DFT results

Crystal & Space group & System & Method & Result \\
\hline
Pb2RuTaO6 & P4/mmm & - & MACE-MPA-0 (machine-learned potential) & isotropic shear modulus μ (Hill approximation) 55.34 GPa; Young's modulus (Voigt–Reuss–Hill average) 149.6 GPa; elastic constant C11 270.0 GPa; elastic constant C12 116.2 GPa; elastic constant C13 121.3 GPa; elastic constant C33 252.0 GPa \\
D0a NbNi3 & - & +1.5% biaxial strain in the (001) plane & r²SCAN & calculated Eg 0.0 eV \\
GeSi7 & Cmm2 & - & Tersoff (force field) & average volume per atom 22 A^3/atom \\
GeBi2Te4 & - & two-dimensional (2D) nanosheet & HSEsol & electron affinity (EA) 4.3 eV \\